Relaxed structures from a DFT study of interstitial O near the interface of amorphous ZrO2 on amorphous Al2O3

They can include metastable forms and reference structures, such as a clean host or a free molecule. Learned potentials proposed many of the starting structures, and made any amorphous part.

A periodic cell (Al52O159Zr40, charge -1, net moment 1 μB), relaxed in r2SCAN:
251
Lattice="11 0 0 0 11 0 0 0 23.5601" pbc="T T T"
Al 7.737 5.659 0.003
O 0.7 4.479 0.111
Zr 0.029 6.524 0.146
Al 3.29 7.103 0.05
Zr 4.609 2.25 0.426
Zr 1.098 9.432 0.358
O 2.297 0.121 0.546
O 9.6 3.073 0.494
O 3.73 5.376 0.514
O 7.091 7.197 0.566
Zr 8.105 1.785 0.803
O 10.089 8.24 1.045
Zr 8.048 8.872 1.047
Zr 4.457 9.967 0.992
O 1.669 7.519 1.241
O 4.375 7.742 1.386
O 8.565 10.925 1.421
O 0.828 1.898 1.642
O 7.45 4.915 1.618
O 6.29 9.768 1.711
Zr 5.355 5.767 1.875
O 4.329 1.058 1.979
O 4.994 3.668 1.997
O 10.247 5.815 2.104
Zr 10.972 3.763 2.153
O 0.765 9.751 2.37
O 6.936 1.622 2.553
Zr 2.061 0.557 2.748
O 3.332 9.847 2.664
O 1.626 4.27 3.001
Zr 10.653 7.967 3.06
O 8.476 8.904 3.11
Zr 2.971 7.896 3.2
O 3.93 6.115 3.35
O 6.632 6.626 3.396
Zr 7.356 10.77 3.354
Zr 8.264 5.261 3.455
Zr 5.149 2.392 3.606
O 9.467 3.495 3.568
O 1.291 6.945 3.865
O 3.267 1.58 4.095
O 8.964 0.577 4.323
O 6.939 3.884 4.278
O 0.949 0.678 4.443
O 9.395 6.89 4.383
O 6.114 9.592 4.495
Zr 2.591 4.989 4.563
O 4.366 3.926 4.708
Zr 7.456 7.916 4.888
O 10.994 8.881 4.93
O 6.384 1.463 5.099
Zr 8.328 2.406 5.101
O 3.45 8.412 5.083
O 1.732 3.376 5.555
Zr 10.423 10.727 5.553
O 7.523 5.951 5.753
O 8.639 9.348 5.777
Zr 2.309 1.399 5.949
Zr 5.779 4.782 6.023
Zr 10.869 7.069 6.093
O 10.17 5.051 6.217
O 1.582 5.887 6.194
Zr 4.74 9.413 6.176
O 4.132 0.393 6.279
O 10.084 1.893 6.319
O 4.16 5.955 6.494
O 6.455 8.303 6.658
O 7.724 3.386 6.765
O 1.305 10.825 6.762
O 4.846 3.261 7.205
Zr 0.722 4.058 7.198
O 7.761 0.797 7.29
Zr 5.717 1.397 7.39
O 1.096 8.072 7.471
Zr 8.519 5.147 7.57
Zr 7.788 9.701 7.581
O 9.938 10.406 7.613
O 9.556 7.065 7.718
O 1.743 2.348 7.84
Zr 2.84 6.874 7.76
O 6.437 5.25 8.014
O 3.745 8.736 7.989
O 5.826 10.365 7.975
Zr 9.441 1.541 8.264
O 10.025 3.671 8.433
Zr 0.791 9.862 8.46
O 1.525 5.385 8.574
O 3.988 0.955 8.873
Zr 5.099 4.181 9.069
O 6.178 2.354 9.21
O 8.199 8.766 9.3
O 0.134 0.876 9.395
O 4.107 6.044 9.46
O 8.603 5.481 9.638
Zr 4.345 10.026 9.593
Zr 2.289 1.76 9.755
O 3.205 3.649 9.845
O 8.637 10.909 9.783
Zr 9.548 7.33 9.905
O 2.211 10.383 9.863
O 8.869 2.223 10.15
O 10.999 8.809 10.092
O 5.796 8.498 10.209
O 2.225 7.388 10.254
Zr 2.072 5.322 10.542
O 0.766 3.663 10.69
Zr 9.622 4.005 10.675
O 5.876 10.919 10.761
O 5.685 4.028 11.083
O 10.729 6.024 11.115
Zr 4.555 7.231 11.103
Zr 7.441 9.652 11.114
Zr 5.713 1.861 11.152
Zr 10.194 0.723 11.294
O 3.781 1.582 11.43
O 3.669 9.052 11.475
O 8.577 7.871 11.619
Zr 1.571 8.936 11.585
O 1.349 1.371 11.689
O 8.326 0.322 12.163
O 8.335 4.407 12.239
O 3.261 5.905 12.209
O 6.26 6.526 12.209
Al 6.601 4.791 12.324
O 10.195 2.449 12.381
Al 0.866 3.048 12.383
O 10.922 10.162 12.383
Al 2.776 1.182 12.863
Al 10.796 6.247 12.898
O 6.518 2.117 12.992
O 1.158 7.423 13.017
Al 7.618 7.38 13.103
O 6.995 9.112 13.118
O 0.647 4.701 13.206
O 2.142 10.432 13.378
O 2.249 2.859 13.515
Al 8.164 1.261 13.679
O 9.144 6.313 13.718
O 4.264 0.623 13.796
Al 2.783 6.582 13.807
O 6.665 4.592 14.091
O 3.582 8.167 14.137
Al 0.337 10.634 14.106
Al 8.457 4.523 14.2
Al 5.612 1.528 14.408
Al 3.608 9.995 14.412
O 9.608 0.422 14.502
O 8.711 2.775 14.536
O 4.424 5.846 14.655
O 6.953 0.45 14.796
Al 1.532 4.06 14.812
Al 6.883 9.667 14.811
O 6.807 7.343 14.899
O 0.871 1.199 15.003
Al 10.252 2.107 15.245
O 1.974 5.799 15.228
Al 4.94 7.523 15.176
Al 5.423 4.592 15.326
O 0.034 9.499 15.374
O 5.2 9.466 15.433
O 10.855 3.838 15.514
O 5.223 2.789 15.605
O 8.3 9.182 15.775
O 3.1 10.808 15.931
O 8.455 5.171 15.988
O 2.392 3.169 16.145
Al 8.228 7.353 16.085
Al 2.193 1.325 16.192
Al 9.43 10.538 16.317
O 9.979 7.055 16.434
Al 10.256 5.182 16.63
Al 0.062 8.426 16.724
O 9.911 1.349 16.788
O 4.306 7.32 16.832
Al 2.292 6.233 16.976
O 5.866 4.881 17.072
Al 4.349 10.291 17.168
Al 5.536 2.372 17.369
O 1.637 7.878 17.358
Al 7.651 4.658 17.52
O 0.747 5.474 17.534
O 5.314 0.699 17.565
O 7.274 2.845 17.57
O 8.025 0.031 17.697
O 7.347 7.153 17.652
O 10.334 9.743 17.728
Al 8.575 1.678 17.811
O 2.481 1.526 17.907
Al 2.522 3.365 17.942
Al 5.6 7.602 17.978
O 9.594 4.385 18.146
O 3.2 5.139 18.059
O 5.533 9.319 18.162
O 2.968 10.053 18.368
O 4.411 3.139 18.598
Al 4.904 4.959 18.636
Al 6.871 10.298 18.784
Al 2.123 8.647 18.869
O 1.157 3.515 19.13
Al 0.158 5.019 19.207
O 7.6 5.13 19.257
O 5.284 6.575 19.347
Al 10.651 10.381 19.348
Al 2.667 0.487 19.419
O 9.132 2.084 19.398
Al 7.993 6.991 19.428
O 7.639 8.893 19.634
O 0.841 0.609 19.712
O 9.711 6.889 19.658
Al 8.799 3.865 19.81
O 0.646 8.985 19.792
O 1.111 6.236 20.147
O 6.682 0.432 20.244
O 3.027 7.915 20.163
Al 0.968 2.269 20.371
O 2.726 1.973 20.459
O 5.327 4.433 20.458
O 9.432 10.782 20.547
Al 3.953 3.194 20.558
Al 10.998 7.556 20.584
Al 8.229 1.284 20.73
O 10.255 4.264 20.748
O 3.73 10.62 20.735
Al 2.68 6.294 20.984
O 7.823 3.063 21.096
O 7.235 7 21.136
Al 5.713 6.09 21.166
O 2.956 4.506 21.317
Al 7.23 8.739 21.34
Al 5.253 0.289 21.42
Al 3.949 8.872 21.367
O 5.046 2.219 21.577
O 5.642 9.373 21.698
Al 6.342 3.475 21.844
O 4.309 6.943 21.922
O 0.405 2.375 22.074
O 0.065 8.059 22.294
Al 9.502 10.605 22.291
O 8.418 0.976 22.487
Al 10.323 3.833 22.536
O 6.375 5.088 22.593
O 1.935 6.327 22.635
O 8.38 9.267 22.576
O 9.387 5.485 22.947
O 3.093 8.906 23.021
Al 2.464 4.521 23.09
O 0.022 10.933 23.07
O 5.079 0.36 23.205
O 2.726 2.748 23.415
Al 1.236 1.502 23.47
O 6.551 2.709 23.497

A periodic cell (Al52O159Zr40), relaxed in r2SCAN:
251
Lattice="11 0 0 0 11 0 0 0 23.5601" pbc="T T T"
Al 3.283 7.105 0.048
O 0.695 4.481 0.123
Zr 0.021 6.53 0.14
Zr 4.608 2.245 0.413
Zr 1.101 9.432 0.365
O 9.599 3.07 0.504
O 3.721 5.378 0.52
O 2.299 0.122 0.555
O 7.085 7.207 0.551
Zr 8.108 1.777 0.804
O 10.1 8.254 1.044
Zr 8.045 8.878 1.037
Zr 4.471 9.96 0.994
O 1.668 7.514 1.248
O 4.372 7.745 1.382
O 8.575 10.921 1.437
O 7.445 4.929 1.596
O 0.838 1.903 1.65
O 6.301 9.777 1.718
Zr 5.343 5.765 1.861
O 4.322 1.064 1.978
O 4.995 3.668 1.99
Zr 10.989 3.764 2.149
O 10.223 5.83 2.113
O 0.785 9.743 2.394
O 6.942 1.608 2.572
Zr 2.094 0.566 2.741
O 3.35 9.85 2.672
O 1.623 4.286 3.025
Zr 10.644 7.976 3.058
O 8.484 8.892 3.098
Zr 2.955 7.907 3.191
O 3.923 6.13 3.346
Zr 8.285 5.283 3.401
O 6.631 6.638 3.389
Zr 7.392 10.76 3.375
Zr 5.159 2.393 3.591
O 9.481 3.534 3.571
O 1.27 6.971 3.885
O 3.284 1.593 4.102
O 9.008 0.657 4.273
O 6.951 3.908 4.251
O 0.977 0.705 4.444
O 9.383 6.908 4.4
O 6.077 9.583 4.465
Zr 2.611 5.006 4.573
O 4.384 3.936 4.697
Zr 7.439 7.908 4.856
O 10.953 8.897 4.96
O 6.396 1.483 5.126
Zr 8.326 2.453 5.068
O 3.426 8.411 5.092
Zr 10.442 10.77 5.501
O 1.761 3.395 5.585
O 8.549 9.504 5.658
O 7.502 5.984 5.771
Zr 2.325 1.414 5.953
Zr 5.794 4.776 6.007
Zr 10.871 7.1 6.107
Zr 4.733 9.427 6.139
O 1.58 5.903 6.195
O 4.137 0.4 6.276
O 10.104 1.965 6.286
O 10.164 5.122 6.284
O 4.159 5.95 6.477
O 7.712 3.436 6.743
O 6.481 8.334 6.651
O 1.322 10.836 6.766
O 4.834 3.266 7.201
Zr 0.725 4.078 7.2
O 7.784 0.84 7.322
Zr 5.722 1.42 7.381
O 1.09 8.066 7.487
Zr 7.791 9.758 7.477
O 9.942 10.434 7.544
Zr 8.489 5.192 7.581
Zr 2.857 6.872 7.742
O 9.453 7.191 7.755
O 1.693 2.345 7.865
O 6.424 5.267 8.023
O 3.764 8.731 7.974
O 5.842 10.386 7.952
Zr 9.508 1.57 8.205
O 10.014 3.671 8.44
Zr 0.785 9.864 8.446
O 1.522 5.399 8.578
O 3.985 0.964 8.866
Zr 5.092 4.182 9.06
O 6.174 2.364 9.213
O 0.1 0.813 9.407
O 4.105 6.044 9.441
O 8.449 9.121 9.361
O 8.62 5.484 9.645
Zr 4.349 10.031 9.556
Zr 2.283 1.752 9.758
O 3.198 3.645 9.84
O 2.219 10.38 9.84
O 8.609 10.528 9.771
Zr 9.594 7.304 9.965
O 8.896 2.115 10.114
O 0.031 8.785 10.105
O 5.851 8.486 10.181
O 2.255 7.383 10.281
Zr 2.081 5.311 10.543
O 0.754 3.658 10.684
Zr 9.6 3.935 10.654
O 5.847 10.928 10.764
O 5.665 4.035 11.081
O 10.741 6.034 11.115
Zr 4.548 7.229 11.083
Zr 5.686 1.879 11.155
Zr 7.332 9.642 11.244
Zr 10.202 0.698 11.312
O 3.759 1.586 11.434
O 3.707 9.061 11.447
O 8.515 7.853 11.583
Zr 1.595 8.931 11.592
O 1.33 1.355 11.69
O 8.307 0.327 12.143
O 8.323 4.385 12.211
O 3.283 5.897 12.201
O 6.25 6.528 12.214
Al 6.593 4.79 12.318
O 10.183 2.444 12.354
Al 0.858 3.043 12.38
O 10.918 10.133 12.389
Al 2.766 1.172 12.872
Al 10.813 6.237 12.91
O 6.502 2.111 12.987
O 1.173 7.413 13.015
Al 7.611 7.342 13.134
O 0.649 4.691 13.197
O 6.996 9.095 13.182
O 2.142 10.416 13.371
O 2.238 2.847 13.51
Al 8.158 1.257 13.674
O 9.146 6.3 13.692
O 4.257 0.615 13.802
Al 2.808 6.566 13.81
O 6.67 4.594 14.081
O 3.598 8.163 14.125
Al 0.332 10.62 14.113
Al 8.458 4.511 14.198
Al 5.602 1.528 14.415
Al 3.605 9.986 14.42
O 9.607 0.418 14.48
O 8.715 2.767 14.521
O 4.429 5.846 14.655
O 6.951 0.454 14.796
Al 1.534 4.045 14.817
O 6.815 7.314 14.914
Al 6.88 9.682 14.871
O 0.87 1.185 15.001
Al 10.25 2.095 15.243
O 1.978 5.787 15.222
Al 4.946 7.52 15.186
Al 5.433 4.597 15.327
O 0.018 9.493 15.383
O 5.198 9.46 15.447
O 10.852 3.828 15.505
O 5.22 2.801 15.594
O 8.299 9.174 15.797
O 3.081 10.784 15.934
O 8.455 5.16 15.982
O 2.389 3.152 16.145
Al 8.226 7.345 16.109
Al 2.187 1.308 16.201
Al 9.438 10.525 16.33
O 9.978 7.045 16.429
Al 10.253 5.168 16.63
Al 0.061 8.414 16.732
O 9.897 1.334 16.781
O 4.315 7.322 16.838
Al 2.284 6.22 16.976
O 5.87 4.875 17.073
Al 4.343 10.286 17.175
Al 5.528 2.378 17.359
O 1.639 7.869 17.358
O 5.292 0.708 17.513
Al 7.655 4.643 17.521
O 0.742 5.463 17.53
O 7.27 2.834 17.56
O 8.022 0.015 17.706
O 7.346 7.149 17.668
O 10.336 9.732 17.737
Al 8.564 1.665 17.813
O 2.47 1.516 17.913
Al 2.521 3.356 17.945
Al 5.6 7.605 17.993
O 9.589 4.373 18.142
O 3.199 5.133 18.054
O 5.54 9.326 18.176
O 2.968 10.047 18.376
O 4.406 3.134 18.598
Al 4.902 4.955 18.635
Al 6.896 10.269 18.81
Al 2.124 8.638 18.871
O 1.156 3.512 19.132
Al 0.154 5.015 19.209
O 7.6 5.115 19.26
Al 2.664 0.481 19.428
O 9.123 2.076 19.397
O 5.283 6.569 19.355
Al 7.994 6.969 19.441
Al 10.655 10.376 19.355
O 0.839 0.604 19.725
O 9.715 6.866 19.656
O 7.648 8.867 19.655
Al 8.799 3.854 19.813
O 0.647 8.977 19.794
O 1.114 6.231 20.143
O 6.684 0.421 20.248
O 3.029 7.91 20.164
Al 0.968 2.268 20.376
O 2.725 1.97 20.465
O 5.329 4.423 20.456
O 9.43 10.777 20.546
Al 3.953 3.189 20.558
Al 10.998 7.547 20.581
Al 8.23 1.278 20.735
O 10.255 4.256 20.75
O 3.732 10.615 20.74
Al 2.679 6.291 20.984
O 7.829 3.057 21.108
Al 5.702 6.08 21.168
O 7.237 6.975 21.154
O 2.958 4.505 21.321
Al 5.255 0.28 21.421
Al 7.228 8.717 21.358
Al 3.946 8.869 21.37
O 5.045 2.213 21.583
O 5.642 9.362 21.707
Al 6.342 3.468 21.845
O 4.303 6.94 21.929
O 0.404 2.375 22.081
O 0.059 8.056 22.291
Al 9.51 10.598 22.288
O 8.423 0.966 22.494
Al 10.316 3.829 22.539
O 6.352 5.078 22.601
O 1.927 6.325 22.636
O 8.387 9.262 22.576
O 9.384 5.484 22.946
O 3.085 8.906 23.024
Al 2.458 4.521 23.09
O 0.027 10.93 23.076
O 5.082 0.354 23.208
O 2.723 2.749 23.418
Al 1.236 1.501 23.472
O 6.553 2.7 23.502
Al 7.726 5.672 23.535

A periodic cell (Al52O159Zr40, charge -2), relaxed in r2SCAN:
251
Lattice="11 0 0 0 11 0 0 0 23.5601" pbc="T T T"
Al 3.299 7.136 0.108
O 0.73 4.5 0.169
Zr 0.048 6.552 0.192
Zr 4.65 2.224 0.41
Zr 1.129 9.465 0.414
O 9.611 3.089 0.52
O 7.166 7.266 0.487
O 2.347 0.138 0.613
O 3.747 5.404 0.555
Zr 8.144 1.773 0.808
O 8.88 10.886 0.944
O 10.159 8.277 1.091
Zr 8.096 8.929 1.057
Zr 4.535 9.972 1.081
O 1.722 7.534 1.279
O 4.434 7.77 1.423
O 7.428 4.978 1.604
O 0.878 1.934 1.667
O 6.417 9.902 1.765
Zr 5.331 5.762 1.93
O 4.395 1.049 1.999
O 5.01 3.636 1.977
O 10.24 5.851 2.14
Zr 0.05 3.8 2.196
O 0.82 9.774 2.443
O 7.037 1.522 2.548
O 3.389 9.866 2.74
Zr 2.116 0.591 2.794
Zr 10.653 7.999 3.128
O 8.521 8.964 3.11
O 1.607 4.301 3.18
Zr 2.982 7.928 3.303
Zr 8.286 5.305 3.425
O 3.921 6.136 3.389
O 6.643 6.68 3.386
Zr 5.206 2.375 3.576
O 9.503 3.58 3.566
Zr 7.355 10.718 3.629
O 1.281 7.007 3.962
O 9.131 0.682 4.077
O 3.308 1.621 4.116
O 6.92 3.844 4.172
O 9.374 6.927 4.408
O 1.013 0.764 4.49
O 5.989 9.443 4.452
O 4.38 3.904 4.642
Zr 2.641 5.034 4.748
Zr 7.45 7.887 4.906
O 6.547 1.291 5.042
Zr 8.383 2.426 4.956
O 10.866 8.911 5.016
O 3.399 8.39 5.202
Zr 10.423 10.831 5.49
O 8.36 9.759 5.576
O 7.541 5.879 5.656
O 1.813 3.481 5.801
Zr 2.366 1.482 6.022
Zr 5.803 4.7 5.968
O 9.961 1.824 6.24
Zr 10.859 7.125 6.222
Zr 4.759 9.467 6.208
O 4.163 0.431 6.259
O 10.233 5.152 6.329
O 4.206 5.928 6.386
O 1.625 5.97 6.372
O 7.724 3.343 6.651
O 6.508 8.253 6.668
O 1.31 10.94 6.82
O 4.751 3.204 7.114
O 1.149 8.163 7.448
Zr 5.742 1.415 7.526
Zr 0.833 4.268 7.522
Zr 8.477 5.124 7.514
O 9.931 10.397 7.531
O 9.228 7.424 7.559
Zr 7.821 9.651 7.575
O 7.779 0.778 7.748
Zr 2.986 6.975 7.756
O 6.431 5.121 7.9
O 5.857 10.331 7.899
O 1.582 2.344 8.001
O 3.804 8.837 7.995
Zr 9.547 1.567 8.247
O 9.95 3.641 8.391
Zr 0.748 9.861 8.442
O 2.556 4.997 8.62
O 4.016 0.932 8.828
O 0.222 5.952 8.83
Zr 4.811 4.315 8.951
O 6.105 2.539 9.167
O 4.564 6.324 9.282
O 10.957 0.687 9.547
O 8.539 5.555 9.549
O 8.446 9.263 9.472
Zr 4.367 10.093 9.707
Zr 2.25 1.651 9.811
Zr 9.516 7.384 9.808
O 2.164 10.407 9.847
O 2.422 7.462 9.935
O 0.099 8.668 10.088
O 8.945 2.174 10.157
O 3.581 3.117 10.173
O 5.807 8.627 10.278
Zr 1.56 5.722 10.376
O 0.88 3.724 10.541
O 5.998 0.126 10.564
Zr 9.576 4.055 10.585
Zr 5.334 2.049 10.97
O 5.606 4.217 10.985
Zr 4.533 7.185 11.05
O 10.574 6.05 11.232
Zr 7.343 9.678 11.157
O 3.68 0.946 11.437
Zr 10.174 0.931 11.483
O 3.635 9.03 11.494
O 8.496 7.85 11.556
Zr 1.549 9.049 11.577
O 1.291 1.476 11.768
O 8.257 0.371 11.965
O 3.094 6.051 12.078
O 8.27 4.491 12.165
Al 6.548 4.856 12.243
O 6.198 6.593 12.228
O 10.243 2.828 12.266
Al 0.973 3.251 12.292
O 10.946 10.156 12.302
O 6.338 2.133 12.84
Al 2.707 1.158 12.917
Al 10.743 6.312 12.97
O 1.087 7.507 12.98
Al 7.583 7.4 13.072
O 0.736 4.832 13.215
O 7.013 9.141 13.153
O 2.073 10.438 13.423
Al 8.04 1.38 13.474
O 2.288 2.923 13.491
O 9.092 6.364 13.745
Al 2.716 6.611 13.75
O 9.795 0.788 13.852
O 4.141 0.69 13.963
O 6.609 4.644 14.022
Al 8.385 4.578 14.121
Al 0.283 10.698 14.065
O 3.5 8.193 14.176
Al 5.567 1.583 14.347
O 8.604 2.843 14.429
Al 3.538 10.003 14.463
O 4.364 5.875 14.594
O 6.971 0.511 14.678
Al 1.541 4.085 14.81
Al 6.837 9.732 14.812
O 6.755 7.344 14.894
O 0.856 1.221 15.044
Al 10.199 2.149 15.047
O 1.943 5.847 15.236
Al 4.893 7.542 15.151
Al 5.388 4.643 15.27
O 5.165 9.507 15.417
O 10.791 9.668 15.422
O 5.209 2.857 15.542
O 10.822 3.851 15.454
O 8.206 9.212 15.816
O 8.421 5.212 15.956
Al 8.187 7.332 16.048
O 2.97 10.711 15.997
Al 2.176 1.312 16.212
O 2.373 3.179 16.153
O 9.963 7.103 16.39
O 9.626 1.245 16.473
Al 9.311 10.441 16.543
Al 10.23 5.191 16.598
Al 0.032 8.482 16.721
O 4.301 7.359 16.823
O 5.83 4.916 17.033
Al 2.247 6.264 16.975
Al 4.314 10.291 17.173
Al 5.477 2.414 17.297
O 5.231 0.747 17.397
O 1.605 7.929 17.357
O 7.222 2.857 17.516
Al 7.611 4.666 17.475
O 0.699 5.511 17.53
O 7.346 7.171 17.643
Al 8.501 1.678 17.723
O 7.991 0.005 17.778
O 10.319 9.727 17.85
O 2.443 1.533 17.926
Al 2.505 3.376 17.949
O 3.166 5.173 18.048
Al 5.6 7.62 17.966
O 9.571 4.357 18.087
O 5.538 9.347 18.173
O 2.974 10.059 18.427
O 4.383 3.163 18.562
Al 4.874 4.982 18.613
Al 2.107 8.657 18.902
Al 6.894 10.224 18.872
O 1.137 3.546 19.129
Al 0.124 5.058 19.214
O 7.599 5.128 19.207
O 9.142 2.044 19.29
O 5.278 6.589 19.33
Al 8.014 6.957 19.413
Al 2.653 0.502 19.453
Al 10.642 10.38 19.498
O 9.748 6.816 19.637
Al 8.791 3.833 19.741
O 7.703 8.85 19.653
O 0.833 0.629 19.755
O 0.647 8.974 19.857
O 6.67 0.416 20.229
O 1.122 6.225 20.177
O 3.026 7.92 20.185
Al 0.962 2.31 20.391
O 5.308 4.442 20.43
O 2.723 2.006 20.456
Al 3.955 3.212 20.577
Al 10.994 7.53 20.621
Al 8.249 1.264 20.673
O 10.22 4.221 20.736
O 9.436 10.807 20.678
O 3.719 10.639 20.778
O 7.752 3.035 20.94
Al 2.689 6.306 21.023
O 7.254 6.961 21.11
Al 5.713 6.084 21.153
Al 5.269 0.271 21.429
O 2.964 4.517 21.351
Al 7.265 8.694 21.365
Al 3.955 8.876 21.395
O 5.045 2.219 21.591
O 5.665 9.356 21.638
Al 6.366 3.459 21.833
O 4.324 6.945 21.933
O 0.447 2.428 22.107
O 0.06 8.02 22.322
O 8.374 1.119 22.429
Al 9.429 10.713 22.543
Al 10.335 3.851 22.567
O 6.401 5.078 22.559
O 8.396 9.255 22.556
O 1.958 6.34 22.674
O 9.415 5.488 22.959
O 0.133 10.96 23.019
Al 2.487 4.537 23.126
O 3.127 8.922 23.059
O 5.114 0.322 23.216
O 2.767 2.761 23.437
Al 1.269 1.504 23.49
O 6.579 2.722 23.496
Al 7.743 5.694 23.539
